Computed values

HfSnSr2O6 [P4/mmm], P = 8 GPa by MACE-MPA-0 (machine-learned potential) => volume 13.3 Å³/atom
Mo2WSi6 [C222], (010) biaxial strain, ε = +1.5% by HSEsol => calculated band gap 0.46 eV